Simulation summary

- low-density amorphous InGaZnO4 (5.24 g/cm³), O atom (bonded to 3 In and 1 Zn; 3.51 Å from the defect) at an O vacancy holding one H (charge -1; as H on metal; the missing O was bonded to 2 In and 1 Ga; nearest metals In at 1.6 Å, In at 2.0 Å, In at 2.9 Å, In at 3.5 Å and Ga at 3.5 Å): DFT-r2SCAN (remark: such values missed their lab check; a learned potential made the glass; metals trap two of the electrons, and in HSE06 such forms are almost never as stable as charge +1) NQCC C_Q for ¹⁷O 1.93 MHz, asymmetry parameter of the nuclear quadrupole interaction 0.74
- amorphous In-Ga-O with In:Ga = 1:1, O atom (bonded to 1 In and 2 Ga; 2.55 Å from the defect) at interstitial H (charge -1; as H on metal; nearest metals In at 1.9 Å, In at 2.0 Å, Ga at 2.6 Å, In at 2.9 Å and Ga at 3.4 Å): HSE06 on r²SCAN geometries (remark: such values missed their lab check; a learned potential made the glass; usually not the lowest form at this charge; includes a lasting rearrangement of the glass) NQCC C_Q for ¹⁷O 5.80 MHz